Within r2SCAN+rVV10, ThTl2Cl6 in I4/mmm is found to have a formation energy of -2.0 eV/atom.

Within r2SCAN meta-GGA, VTi2C2 in C2/m is found to have a formation energy of -0.8 eV/atom.